Computed values

When thermal ALD of MoSi2 on Mo/Si-terminated tetragonal MoSi2(110) from Mo(CO)6, then SiH4 (doses: 10 Pa for 2 s then 100 Pa for 10 s, with 5 s purges) is calculated with a mean-field microkinetic model on r²SCAN+rVV10//rev-vdW-DF2 (worse than guessing on published processes) (remark: this model missed its lab check; growth from the precursor alone may be false; the model has no sink for the precursor's carbon, so any that stays limits growth; self-limited growth, with solid SiC favoured; the precursor alone deposits more if its residues can form a compound; not yet steady; growth that counts as self-limited may still rise with the dose), the net growth per cycle (GPC) of Mo at 400 °C is 28 atoms/nm² and the net growth per cycle (GPC) of Si at 400 °C is 56 atoms/nm².